Crystal & Space group & Case & Functional & Result \\
\hline
intermetallic Ni2Cu4Al9 & P-3m1, trigonal & at p = 20 GPa & optB88-vdW & electronic DOS in a window of about ±0.4 eV centered on the Fermi energy 0.210 states/eV per atom \\
Ga3In4As4Sb3 & R3m & +2% biaxial strain in the (0001) plane, other dimensions held & HSE06 & calculated band gap 0.19 eV \\